| Crystal | Space group | Case | Theory | Remark | γ$_{surf}$ [J/m^2] |
|---|---|---|---|---|---|
| Sc$_6$Zr$_2$N (scandium zirconium nitride) | C2/c | (10$\bar{1}$) slab | DFT (r2SCAN) | - | 1.34 |
| T2-phase Ta$_5$GeB$_2$ | - | (110) slab | DFT (r2SCAN) | - | 3.14 |
| Cu$_2$MgSnTe$_4$ (copper magnesium tin telluride) | I$\bar{4}$2m | (112) slab | r²SCAN+rVV10 | may be polar | 0.49 |
| bromine pentafluoride (BrF$_5$) | Cmc2$_1$ | (100) slab | r²SCAN+rVV10 | - | 0.10 |
| VMo$_4$Si$_3$ (vanadium molybdenum silicide) | I4/mcm | (001) slab | DFT (r2SCAN) | - | 2.49 |
| intermetallic Au$_4$Pb$_3$ | Cmcm | (041) slab | DFT (r2SCAN) | - | 0.54 |
| HoZnIn5 | P4/mmm | (112) surface | r²SCAN+rVV10 | - | 0.70 |
| Mg$_2$ZnS$_3$ (magnesium zinc sulfide) | Cmc2$_1$ | (310) slab | r²SCAN+rVV10 | - | 0.68 |